Simulation summary

Ca2Ag3TaO6 (space group C2/m), at 300 K by DFT (r2SCAN) -> lattice thermal conductivity 7.8 W/(m K), isotopically pure lattice thermal conductivity 7.8 W/(m K), lattice thermal conductivity in 100 nm grains 4.5 W/(m K), lattice thermal diffusivity 3.5 mm²/s, isochoric heat capacity 2.21 MJ/(m³ K), heat capacity weighted anharmonic linewidth percent of frequency 2.4